DFT results

r²SCAN+rVV10 predicts that single Sc atom on free-standing ML 1H-MoSe₂ with a pair of nearest-neighbour vacant Se columns (remark: not checked against measurements; assumes that the spin changes freely; leaving the opening costs more) has an out-of-plane migration barrier through the layer, starting at the deepest site of 1.34 eV.
LC-ωPBE-D3(BJ)/SMD//B3LYP-D4 predicts that Si–C bond cleavage by HF in the low-k organosilicate cluster model Si(OH)₃-CH₃ in aqueous solution (explicit solvation by 4 further H2O, 1 mol dm⁻³ etchant, by an associative mechanism) (remark: this method missed its lab check) has a maximum Gibbs energy rise from the reactants or any minimum to a later transition state at 25 °C of 171.8 kJ mol⁻¹ and a decadic logarithm of the Eyring–Polanyi rate per bond in s⁻¹ at 25 °C with etchant at 1 mol dm⁻³ of -17.3.
DD-PBE0 on HSE06 geometries gives a substitutional Ge impurity at the Al site next to a substitutional Ge impurity at the Al site in corundum (Al₂O₃) (charge +1, spin 1/2, about C3 symmetry, nucleus: O with 3 Al at 1.85 to 2.00 Å and 1 Ge at 1.89 Å, 1.89 Å from the atom with the most spin, mean of 3 alike) (remark: this charge is never the stable one; the sign means little, as η is near 1) a ¹⁷O quadrupole coupling constant of 2.78 MHz.
r²SCAN ΔSCF on r²SCAN+rVV10 geometries predicts that a Cl atom (bonded to Ta; Cl-Ta 2.25 Å) of intact adsorbed TaCl5 on (2×1)-reconstructed Si(100) surface with each dimer atom capped by one H (adsorption density 0.85 nm⁻²) (remark: not checked against measurements) has a Cl 2p3/2 core-level shift vs. the mean of the 5 Cl atoms bonded to Ta in gas-phase TaCl₅ of -1.39 eV, an initial-state contribution to the Cl 2p3/2 core-level shift relative to Cl bonded to Ta in gaseous TaCl₅, a mean over 5 such atoms of -0.03 eV and a chlorine 2p3/2 shift, final-state (screening) part, relative to Cl bonded to Ta in gaseous TaCl₅, averaged over 5 such atoms of -1.36 eV.
r²SCAN+rVV10 predicts that initially bare bixbyite Y2O3(111), after replacing 9.3 O per nm² by S (1.94 nm² cell) (remark: a rebuilt layer, which a real surface needn't reach) has a broken backbonds per supercell of 2.
r2SCAN gives a substitutional Be impurity at the In site next to a substitutional Si impurity at the In site in InP (charge 0, Cs symmetry, local vibrational mode: the 11th highest of 12 found about its light atoms, in a phonon gap) (remark: further local modes may be missing; the cell may be too small) a proportion of the vibrational mode's kinetic energy localised on the silicon of the defect of 0.28, a fraction of the mode's kinetic energy on a P atom 2.32 Å from the defect's Si atom (larger fraction of 2 such atoms) of 0.22, a fractional contribution to the mode kinetic energy from a P neighbour 2.34 Å away from the Si of the defect of 0.12, a fractional contribution to the mode kinetic energy from a P neighbour 2.33 Å away from the Si of the defect of 0.05, a squared amplitude of the normalised mass-weighted eigenvector on a P atom 2.32 Å from the defect Si, smaller of 2 such values of 0.04 and a displacement angle θ relative to ⟨110⟩ (defect Si) of 26 °.
rev-vdW-DF2 gives CNH₂ surface species on a NiAl(100) slab with aluminum termination a net Bader charge of the adsorbate of -2.04 e, a work function shift on adsorption at 1 adsorbate per 1.0 nm² of -0.50 eV and a harmonic ν_max of the adsorbate of 3348 cm⁻¹.
HSE06 ΔSCF on r²SCAN+rVV10 geometries gives a Br atom (bonded to Hf of the surface; accepting 3 H bonds from O) of reacted HBr (split into Br (on Hf) and H (on O)) on hydroxylated m-HfO₂(001) at a bridging OH coverage of 7.6 nm⁻² (adsorption density 0.95 nm⁻²) (remark: not checked against measurements; other products may be lower) a ΔBE(Br 3d5/2) vs. Br bonded to H in HBr(g) of -3.84 eV.
ωB97X-D3(BJ) predicts that the reactant complex of the gas-phase ligand exchange ScHCl2 + BH3 → ScH2Cl + BH2Cl (singlet) has a relative entropy at 298 K and 1 bar (vs. separated reactants) of -133.2 J/(mol K), a Sc–B distance for the extra bond between the two reactants of 2.24 angstrom, a Mayer bond order of the extra scandium–boron bond connecting the two reactant fragments of 0.59, a Sc–H distance for the extra bond between the two reactants of 2.10 angstrom, a Mayer bond order of the extra scandium–hydrogen bond connecting the two reactant fragments of 0.24 and a H–B distance for the extra bond between the two reactants of 1.26 angstrom.
r²SCAN molecular dynamics predicts that the recoil ejection of Zr from the surface of hydroxylated m-ZrO₂(1̄11) (4.5 bridging OH nm⁻²) (one trajectory with 23.0 eV imparted along the outward normal to Zr lying 2.05 Å below the uppermost atom and held to the surface by 6 Zr-O bonds, 1.33 nm² surface cell at 0 K) (remark: may be off, as the trajectory didn't conserve energy well) has an increase in potential energy at t = 90.88 fs of 13.36 eV, an increase in potential energy at t = 131.77 fs of 13.92 eV, an increase in potential energy at t = 166.27 fs of 14.81 eV and an increase in potential energy at t = 192.8 fs of 15.70 eV.
PBEsol ΔSCF on r²SCAN+rVV10 geometries gives a surface Al atom (bonded to 3 N, and to N of the adsorbate; 1.8 Å below the adsorbate-free surface's top heavy atom) beside intact adsorbed NH3 on AlN(0001) with 0.75 F per top-layer Al atom (adsorption density 1.00 nm⁻²) (remark: its lab check passed, but had no case like this; the slab has an unscreened polarization field; the slab's own field lowers the top's lines by roughly 0.55 eV against the substrate's; its calibration, in a metal, may not carry over; a bond of the surface opens) an Al 2p3/2 core-level binding energy (CLBE, from the surface's pre-adsorption vacuum level, aligned to one measured peak) of 79.90 eV.
r2SCAN gives a substitutional N impurity at the O site next to a substitutional Zn impurity at the Cu site in cuprite (Cu₂O) (charge 0, C3v symmetry, local vibrational mode: the 2nd highest of 2, 2-fold degenerate) (remark: its lab check passed, but had no case like this) a harm. freq. of 690 cm⁻¹ and a harmonic frequency ω with nitrogen-15 substituted for the defect's nitrogen-14 atom of 673 cm⁻¹.
HSE06 predicts that Mn on Mg's site in MgO in Fm-3m (charge +1, spin 2, about D4h symmetry, nucleus: Mg with 6 O at 2.07 to 2.11 Å, 4.24 Å from the atom with the most spin, mean of 2 alike) (remark: the isotropic part lacks core polarization) has a ²⁵Mg principal hyperfine coupling constant of smallest magnitude of -0.46 MHz, a magnesium-25 hyperfine interaction along the principal axis of second-strongest coupling of -0.46 MHz and a ²⁵Mg principal hyperfine coupling constant of largest magnitude of -0.80 MHz.
DD-PBE0 on HSE06 geometries gives a substitutional Cd impurity at the Ga site next to a substitutional F impurity at the N site in GaN (charge 0, spin 1/2, about C1 symmetry, nucleus: N with 4 Ga at 1.93 to 1.95 Å, 1.94 Å from the atom with the most spin, the higher in isotropic coupling's size of 2 such) (remark: this charge is never the stable one) an a_iso(¹⁴N) of 34.1 MHz, a ¹⁴N dipolar HFCC A_dip (A∥ = A_iso + 2A_dip) of 3.37 MHz, a ¹⁴N nuclear quadrupole coupling constant of -0.19 MHz and a local spin population from Voronoi analysis of 0.076 electrons.
r2SCAN predicts that an O vacancy defect near the interface of an amorphous SiO₂ film with a β-Ga₂O₃(2̄01) substrate (0.4 Å into the amorphous SiO2 from interface 1, total charge +1, reaction: H in the O vacancy → the vacancy + H on a nearby anion) (remark: one path at one site in one model; an end point may not be fully relaxed; the path dips below its start; the products have a lower arrangement; not checked against measurements) has a ΔE = E_final − E_initial of 2.55 eV.
PBEsol predicts that Mo5Si3 in I4/mcm (W5Si3-type structure, in tension along [001], other stresses relaxed) (remark: past the first instability in r2SCAN) has a Cauchy stress at 10% tensile strain of 22.5 GPa, a Cauchy stress at 12.5% tensile strain of 24.8 GPa, a Cauchy stress at 15% tensile strain of 26.2 GPa, a Cauchy stress at 17.5% tensile strain of 27.4 GPa, a Cauchy stress at 20% tensile strain of 28.5 GPa and a Cauchy stress at 22.5% tensile strain of 29.3 GPa.